Computed values

formula; space group; theory; volumetric mass density [g/cm³]; E_hull (compound itself excluded from the hull) [meV per atom]; atomisation energy per atom [eV per atom]; experimental value
(NO)(BF4); P212121; r2SCAN+rVV10; 2.46; -79; 4.58; (NO)(BF4) (orthorhombic, Pnma): density 2.185 g/cm³